Relaxed structures from a DFT study of Co on Ga's site at the perfect basal screw dislocation in GaN (P63mc)

They can include metastable forms and reference structures, such as a clean host or a free molecule. Learned potentials proposed many of the starting structures, and made any amorphous part.

The defect in the dipole's cell (CoGa287N288, charge +1, net moment 3 μB), relaxed in r2SCAN:
576
Lattice="16.6421 -15.5336 1.5917 16.5744 15.5336 -1.592 0 0 12.7345" pbc="T T T"
N 23.269 7.453 -0.745
Ga 10.378 8.052 -0.58
Ga 21.433 8.109 -0.563
N 21.416 4.911 -0.495
N 12.22 7.433 -0.451
N 21.439 10.054 -0.513
Ga 12.22 5.487 -0.415
Ga 17.727 5.522 -0.376
N 17.739 7.465 -0.435
Ga 15.897 8.095 -0.401
N 15.908 10.042 -0.376
Ga 12.228 10.654 -0.427
Ga 17.743 10.689 -0.392
N 15.899 4.865 -0.341
N 17.746 12.636 -0.303
Ga 15.91 13.269 -0.252
N 12.201 2.256 -0.207
N 17.71 2.278 -0.231
Ga 15.873 2.919 -0.199
Ga 17.712 0.332 0.017
N 15.904 -0.322 0.083
Ga 12.232 0.313 0.152
N 3.865 2.281 0.229
Ga 29.753 2.915 0.237
N 17.759 -2.904 0.296
Ga 15.917 -2.273 0.27
N 12.242 -2.92 0.367
Ga 21.483 -2.284 0.416
N 10.426 -0.325 0.36
N 26.029 2.25 0.392
Ga 10.411 -2.268 0.514
N 10.401 -5.497 0.632
Ga 7.608 2.903 0.576
N 7.611 4.851 0.638
Ga 26.054 5.498 0.598
Ga 23.309 -4.888 0.76
N 23.286 -2.937 0.841
Ga 24.23 2.913 0.813
Ga 24.203 8.097 0.831
Ga 6.703 -4.838 0.912
N 24.209 4.852 0.861
N 27.038 -5.539 1.026
N 6.692 -2.887 0.953
Ga 9.444 5.475 0.986
N 9.437 7.425 0.996
N 20.499 7.481 1.042
Ga 20.484 5.546 1.104
Ga 13.14 8.077 1.149
Ga 20.507 10.691 1.098
Ga 4.858 -2.263 1.175
Ga 27.056 -2.295 1.217
N 9.393 2.244 1.239
N 20.455 2.296 1.222
N 13.145 4.851 1.196
N 18.655 4.884 1.216
Ga 14.975 5.503 1.242
N 14.981 7.45 1.191
Ga 18.657 8.11 1.151
N 13.152 10.023 1.166
N 18.668 10.054 1.188
Ga 14.986 10.675 1.222
N 28.886 -2.933 1.291
Ga 6.646 0.355 1.325
Ga 18.616 2.94 1.335
N 14.995 12.622 1.326
Ga 18.666 13.275 1.296
N 4.843 -0.314 1.405
N 14.961 2.267 1.41
Ga 13.125 2.906 1.375
N 27.129 -0.347 1.493
N 32.56 -0.316 1.518
Ga 1.166 0.335 1.515
Ga 28.919 0.315 1.546
Ga 20.431 0.362 1.533
N 18.65 -0.317 1.624
Ga 14.979 0.319 1.66
N 15.012 -13.258 1.761
Ga 18.685 -12.606 1.776
N 13.165 -0.328 1.758
N 28.826 2.268 1.825
N 18.697 -10.656 1.929
Ga 15.013 -10.029 1.934
N 15.002 -2.913 1.879
Ga 13.163 -2.276 1.932
Ga 18.683 -2.273 1.877
Ga 9.443 0.316 1.945
Ga 4.797 2.932 1.86
N 13.175 -10.672 1.994
Ga 20.534 -10.019 2.02
N 15.005 -8.08 1.994
Ga 18.693 -7.438 2.018
N 18.696 -5.485 1.996
Ga 15.003 -4.863 1.98
N 20.526 -2.89 2.008
N 6.592 2.245 2.043
Ga 26.993 2.903 1.977
N 20.532 -8.07 2.12
Ga 13.164 -7.449 2.054
N 13.167 -5.501 2.06
Ga 20.535 -4.855 2.085
N 9.463 -2.904 2.147
N 9.463 -8.087 2.211
Ga 9.472 -4.851 2.236
N 26.984 4.85 2.159
Ga 6.663 5.488 2.222
Ga 24.244 -7.465 2.357
N 24.257 -5.509 2.368
N 23.269 7.453 2.439
N 7.634 -5.487 2.479
Ga 24.302 -2.366 2.457
Ga 7.642 -2.251 2.534
N 23.187 2.326 2.471
Ga 23.272 5.507 2.472
Ga 26.114 -4.911 2.61
N 24.529 -0.491 2.621
N 10.387 4.842 2.614
Ga 10.377 8.054 2.605
Ga 21.433 8.109 2.621
N 21.417 4.91 2.689
N 12.219 7.434 2.733
N 17.739 7.465 2.749
N 21.439 10.055 2.67
N 26.127 -2.977 2.757
N 3.927 -2.894 2.767
N 7.692 -0.31 2.757
Ga 23.045 0.488 2.849
Ga 10.373 2.9 2.83
Ga 21.358 2.988 2.771
N 15.899 4.865 2.843
Ga 12.22 5.487 2.769
Ga 17.727 5.522 2.807
Ga 15.897 8.095 2.783
N 15.907 10.042 2.809
Ga 12.227 10.654 2.756
Ga 17.742 10.69 2.792
Ga 29.803 -2.279 2.909
N 17.745 12.637 2.881
Ga 15.909 13.269 2.933
Ga 3.909 0.347 3.049
N 12.201 2.256 2.977
N 17.711 2.277 2.952
Ga 15.874 2.918 2.985
N 2.089 -0.31 3.08
N 29.834 -0.329 3.114
Ga 26.179 0.296 3.127
Ga 31.646 0.326 3.133
N 21.391 -0.311 3.184
Ga 17.718 0.331 3.197
N 17.766 -13.253 3.348
N 15.908 -0.322 3.264
Ga 12.233 0.313 3.337
Ga 15.935 -12.613 3.364
N 3.865 2.281 3.413
Ga 29.757 2.916 3.421
N 15.937 -10.664 3.514
Ga 17.774 -10.021 3.526
N 17.762 -2.903 3.478
Ga 15.919 -2.273 3.453
N 10.427 -0.325 3.543
N 21.463 -10.652 3.614
Ga 12.25 -10.035 3.606
N 17.77 -8.071 3.603
Ga 15.928 -7.443 3.586
N 15.93 -5.493 3.575
Ga 17.767 -4.857 3.575
N 12.243 -2.92 3.551
Ga 21.484 -2.286 3.601
N 26.023 2.242 3.573
N 12.235 -8.085 3.653
Ga 21.466 -7.444 3.725
N 21.471 -5.487 3.7
Ga 12.241 -4.866 3.656
Ga 10.411 -2.267 3.697
Ga 10.398 -7.445 3.79
N 10.402 -5.497 3.815
Ga 7.608 2.904 3.76
N 7.611 4.852 3.822
Ga 26.054 5.499 3.781
N 23.302 -8.092 3.923
Ga 23.314 -4.872 3.943
N 23.296 -2.913 4.014
Ga 24.227 2.912 4.01
N 24.209 4.852 4.045
Ga 24.204 8.1 4.014
Ga 6.703 -4.837 4.095
N 6.692 -2.886 4.136
N 27.036 -5.536 4.212
Ga 9.443 5.478 4.17
N 9.435 7.428 4.18
N 20.498 7.482 4.226
Ga 20.482 5.547 4.288
Ga 13.139 8.078 4.333
Ga 18.656 8.111 4.334
Ga 20.507 10.691 4.282
Ga 4.859 -2.263 4.359
Ga 27.053 -2.296 4.398
N 9.392 2.244 4.423
N 20.453 2.295 4.408
N 13.145 4.852 4.38
N 18.654 4.884 4.4
Ga 14.975 5.503 4.426
N 14.98 7.45 4.375
N 13.15 10.025 4.351
N 18.668 10.055 4.371
Ga 14.983 10.676 4.406
N 28.884 -2.933 4.474
Ga 6.646 0.356 4.509
Ga 18.615 2.94 4.519
N 14.99 12.624 4.51
Ga 18.666 13.275 4.48
N 4.843 -0.314 4.589
N 14.962 2.267 4.593
Ga 13.126 2.906 4.559
N 27.123 -0.35 4.662
N 32.559 -0.316 4.707
Ga 1.165 0.335 4.701
Ga 28.913 0.314 4.723
Ga 20.427 0.361 4.73
N 18.644 -0.317 4.807
Ga 14.982 0.319 4.842
N 15.016 -13.258 4.945
N 13.167 -0.327 4.941
Ga 18.686 -12.605 4.961
N 28.826 2.267 5.006
Ga 4.797 2.932 5.044
N 18.698 -10.655 5.113
Ga 15.015 -10.029 5.117
N 15.004 -2.912 5.062
Ga 13.165 -2.275 5.115
Ga 18.684 -2.272 5.06
Ga 9.443 0.317 5.128
N 13.177 -10.671 5.177
Ga 20.535 -10.016 5.204
N 15.006 -8.079 5.178
Ga 13.165 -7.448 5.237
Ga 18.694 -7.437 5.202
N 13.168 -5.5 5.243
N 18.697 -5.484 5.18
Ga 15.005 -4.862 5.164
N 20.528 -2.893 5.191
N 6.592 2.245 5.227
Ga 26.994 2.903 5.156
N 20.534 -8.066 5.303
Ga 20.536 -4.855 5.269
N 9.463 -2.902 5.33
N 26.986 4.852 5.34
N 9.463 -8.086 5.394
Ga 9.473 -4.85 5.419
Ga 6.663 5.489 5.405
Ga 24.242 -7.458 5.54
N 24.254 -5.5 5.552
Ga 24.301 -2.313 5.645
N 23.268 7.46 5.621
N 7.635 -5.485 5.662
Ga 7.642 -2.25 5.718
N 24.501 -0.443 5.732
N 23.179 2.334 5.664
Ga 23.269 5.516 5.653
Ga 26.108 -4.899 5.793
N 10.387 4.843 5.797
Ga 10.375 8.059 5.788
Ga 21.431 8.111 5.804
N 26.119 -2.965 5.94
N 7.692 -0.31 5.941
N 21.415 4.915 5.873
N 12.216 7.436 5.917
N 17.739 7.466 5.933
N 21.438 10.056 5.854
Ga 12.223 10.658 5.94
N 3.927 -2.894 5.95
Ga 10.373 2.9 6.013
Ga 21.359 2.991 5.956
N 15.898 4.865 6.026
Ga 12.219 5.489 5.953
Ga 17.726 5.522 5.991
Ga 15.897 8.096 5.967
N 15.907 10.043 5.992
Ga 17.742 10.69 5.975
Ga 29.796 -2.278 6.093
Ga 23.041 0.494 6.131
N 17.711 2.278 6.136
N 17.744 12.637 6.064
Ga 15.907 13.269 6.116
Ga 3.91 0.347 6.232
N 12.201 2.257 6.16
Ga 15.874 2.918 6.168
N 2.09 -0.31 6.265
N 29.817 -0.328 6.301
Ga 26.141 0.3 6.278
Ga 31.635 0.325 6.319
N 15.909 -0.321 6.449
N 21.364 -0.313 6.364
Ga 17.72 0.331 6.383
N 17.766 -13.252 6.532
Ga 15.936 -12.613 6.549
Ga 12.233 0.313 6.519
Ga 15.921 -2.273 6.637
N 3.865 2.281 6.596
Ga 29.753 2.914 6.604
N 15.937 -10.664 6.698
Ga 17.774 -10.021 6.71
N 12.243 -2.92 6.734
N 17.763 -2.902 6.663
N 10.427 -0.325 6.727
N 26.023 2.253 6.75
N 21.463 -10.651 6.797
Ga 12.251 -10.034 6.789
N 12.236 -8.084 6.836
N 17.77 -8.071 6.786
Ga 15.928 -7.443 6.769
N 15.931 -5.492 6.759
Ga 12.242 -4.865 6.839
Ga 17.768 -4.856 6.759
Ga 21.479 -2.278 6.787
Ga 21.467 -7.44 6.909
N 21.475 -5.482 6.884
Ga 10.411 -2.267 6.881
Ga 7.608 2.904 6.943
Ga 10.399 -7.442 6.972
N 10.402 -5.494 6.998
N 7.611 4.852 7.004
Ga 26.059 5.508 6.962
N 23.302 -8.09 7.106
Ga 23.315 -4.858 7.127
N 23.3 -2.892 7.204
Ga 24.236 2.945 7.17
N 24.215 4.878 7.222
Ga 24.203 8.099 7.199
Ga 6.703 -4.837 7.279
N 6.693 -2.886 7.319
N 27.031 -5.529 7.395
Ga 9.443 5.478 7.353
N 9.434 7.429 7.362
N 20.498 7.483 7.41
Ga 4.859 -2.263 7.542
Ga 20.482 5.547 7.472
Ga 13.138 8.08 7.516
Ga 18.657 8.111 7.518
N 13.149 10.027 7.532
Ga 20.507 10.692 7.466
Ga 27.038 -2.289 7.579
N 9.392 2.244 7.606
N 20.45 2.296 7.593
N 13.145 4.852 7.563
N 18.654 4.884 7.584
Ga 14.974 5.504 7.609
N 14.98 7.451 7.558
N 18.667 10.055 7.554
Ga 14.983 10.677 7.589
N 28.872 -2.926 7.658
Ga 6.646 0.356 7.692
Ga 13.125 2.907 7.742
Ga 18.614 2.94 7.703
N 14.988 12.625 7.692
Ga 18.666 13.275 7.663
N 4.843 -0.314 7.772
N 27.072 -0.338 7.845
N 14.961 2.267 7.777
N 32.555 -0.316 7.889
Ga 1.163 0.335 7.884
Ga 28.885 0.314 7.906
Ga 20.435 0.36 7.921
N 18.647 -0.316 7.997
Ga 14.98 0.319 8.025
N 15.012 -13.258 8.128
Ga 18.685 -12.605 8.145
N 13.165 -0.327 8.124
N 15.003 -2.913 8.245
Ga 18.685 -2.271 8.246
N 28.819 2.266 8.189
Ga 4.797 2.932 8.227
N 18.698 -10.655 8.297
Ga 15.014 -10.029 8.301
Ga 15.004 -4.862 8.347
Ga 13.164 -2.275 8.298
Ga 9.443 0.316 8.312
Ga 26.99 2.907 8.334
N 13.175 -10.672 8.361
Ga 20.535 -10.016 8.387
N 15.005 -8.079 8.361
Ga 13.165 -7.448 8.421
Ga 18.694 -7.438 8.385
N 13.168 -5.5 8.426
N 18.697 -5.485 8.363
N 20.528 -2.894 8.377
N 6.592 2.245 8.41
N 20.534 -8.066 8.485
Ga 20.536 -4.855 8.454
N 9.463 -2.903 8.514
N 26.984 4.853 8.523
N 9.466 -8.079 8.577
Ga 9.473 -4.85 8.603
Ga 6.663 5.488 8.588
Ga 24.241 -7.456 8.723
N 24.252 -5.497 8.735
N 7.634 -5.485 8.846
N 23.203 2.361 8.806
Ga 23.272 5.51 8.839
N 23.268 7.457 8.806
Ga 7.642 -2.251 8.901
Ga 24.284 -2.326 8.853
Ga 26.105 -4.896 8.978
N 10.387 4.843 8.98
Ga 10.376 8.057 8.97
Ga 21.433 8.11 8.988
N 21.439 10.056 9.037
N 26.11 -2.956 9.127
N 3.927 -2.893 9.133
N 24.45 -0.435 9.117
N 7.692 -0.31 9.125
Co 22.996 0.53 9.147
Ga 21.364 2.985 9.135
N 21.417 4.912 9.057
Ga 12.219 5.488 9.136
N 12.217 7.435 9.1
N 17.739 7.466 9.116
Ga 15.897 8.096 9.15
Ga 12.225 10.657 9.123
Ga 10.373 2.9 9.196
N 15.898 4.866 9.21
Ga 17.726 5.522 9.174
N 15.907 10.043 9.174
Ga 17.742 10.69 9.158
N 17.744 12.637 9.247
Ga 29.794 -2.276 9.275
N 12.201 2.256 9.344
N 17.708 2.278 9.32
Ga 15.907 13.269 9.298
N 2.089 -0.31 9.447
Ga 3.909 0.347 9.415
Ga 15.872 2.919 9.352
N 29.809 -0.326 9.476
Ga 26.155 0.315 9.494
Ga 31.631 0.326 9.498
N 15.903 -0.322 9.631
N 21.384 -0.328 9.567
Ga 17.712 0.331 9.564
N 17.765 -13.252 9.715
Ga 15.933 -12.614 9.732
Ga 12.232 0.313 9.703
N 17.761 -2.904 9.845
Ga 15.919 -2.273 9.82
N 3.865 2.281 9.779
Ga 29.75 2.913 9.787
N 15.936 -10.664 9.882
Ga 17.773 -10.022 9.893
N 15.93 -5.493 9.942
Ga 17.766 -4.858 9.942
N 12.243 -2.92 9.917
N 10.427 -0.325 9.91
N 26.029 2.254 9.937
N 21.463 -10.652 9.98
Ga 12.25 -10.034 9.973
N 12.236 -8.085 10.02
N 17.769 -8.072 9.97
Ga 15.928 -7.444 9.953
Ga 12.242 -4.865 10.023
Ga 21.478 -2.283 9.977
Ga 21.466 -7.443 10.093
N 21.472 -5.487 10.069
Ga 10.411 -2.268 10.064
Ga 7.608 2.903 10.127
Ga 26.054 5.5 10.147
Ga 10.399 -7.443 10.158
N 10.402 -5.495 10.183
N 7.611 4.852 10.188
N 23.302 -8.091 10.288
Ga 23.313 -4.87 10.316
N 23.294 -2.909 10.403
Ga 24.228 2.91 10.354
N 24.211 4.855 10.41
Ga 24.203 8.098 10.382
Ga 6.703 -4.837 10.463
N 6.693 -2.886 10.503
Ga 9.444 5.476 10.536
N 9.437 7.426 10.546
N 27.033 -5.531 10.574
N 20.498 7.482 10.593
Ga 20.507 10.691 10.649
Ga 4.859 -2.263 10.726
N 13.145 4.851 10.746
Ga 20.483 5.547 10.655
N 14.981 7.45 10.741
Ga 13.139 8.078 10.699
Ga 18.657 8.111 10.702
N 13.151 10.025 10.715
N 18.668 10.055 10.738
N 28.877 -2.928 10.841
Ga 27.044 -2.292 10.768
N 9.392 2.244 10.789
N 20.45 2.292 10.772
N 18.654 4.884 10.767
Ga 14.975 5.503 10.793
Ga 14.985 10.676 10.772
Ga 18.666 13.275 10.846
Ga 6.646 0.356 10.876
Ga 13.125 2.906 10.925
Ga 18.614 2.94 10.885
N 14.992 12.624 10.876
N 4.843 -0.314 10.956
N 27.091 -0.342 11.037
N 14.961 2.267 10.961
N 32.555 -0.315 11.068
Ga 1.163 0.335 11.065
Ga 28.897 0.315 11.093
Ga 20.41 0.355 11.088
N 18.631 -0.32 11.179
Ga 14.979 0.319 11.21
N 15.009 -13.258 11.311
Ga 18.685 -12.606 11.328
N 13.165 -0.327 11.308
N 15.002 -2.913 11.429
Ga 18.679 -2.275 11.429
N 28.821 2.266 11.375
Ga 4.797 2.931 11.411
N 13.174 -10.673 11.545
N 18.697 -10.656 11.48
Ga 15.013 -10.03 11.485
N 15.005 -8.08 11.545
N 18.694 -5.486 11.547
Ga 15.004 -4.863 11.531
Ga 13.164 -2.276 11.482
Ga 9.443 0.316 11.495
Ga 26.99 2.906 11.525
Ga 20.534 -10.019 11.57
Ga 13.164 -7.449 11.605
Ga 18.692 -7.439 11.569
N 13.167 -5.501 11.61
Ga 20.533 -4.859 11.638
N 20.521 -2.897 11.564
N 6.592 2.245 11.594
N 20.532 -8.07 11.668
N 9.463 -2.903 11.698
N 26.984 4.852 11.709
N 9.463 -8.085 11.761
Ga 9.472 -4.851 11.787
Ga 6.663 5.486 11.773
Ga 24.243 -7.464 11.906
N 24.256 -5.509 11.918
N 7.634 -5.486 12.03
Ga 24.306 -2.345 12.046
N 23.19 2.346 12.009
Ga 23.273 5.506 12.022
Ga 7.642 -2.251 12.085
Ga 26.112 -4.908 12.163
N 10.387 4.842 12.164
N 26.129 -2.976 12.313
N 3.927 -2.894 12.317
N 7.691 -0.31 12.308
Ga 23.039 0.491 12.281
Ga 21.359 2.989 12.316
N 24.52 -0.497 12.379
Ga 10.373 2.899 12.38
Ga 29.799 -2.278 12.459
N 2.089 -0.31 12.629
Ga 3.909 0.347 12.599
N 21.391 -0.309 12.719
N 29.821 -0.328 12.659
Ga 26.179 0.305 12.697
Ga 31.639 0.326 12.682
N 17.764 -13.253 12.899
Ga 15.933 -12.614 12.915
N 15.936 -10.665 13.065
Ga 17.773 -10.022 13.077
Ga 15.927 -7.444 13.137
N 15.929 -5.494 13.127
Ga 17.765 -4.858 13.126
N 21.463 -10.652 13.164
Ga 12.249 -10.034 13.157
N 12.235 -8.085 13.204
N 17.769 -8.072 13.154
Ga 12.241 -4.866 13.206
Ga 10.398 -7.445 13.341
Ga 21.463 -7.449 13.277
N 21.467 -5.495 13.252
N 23.302 -8.093 13.473
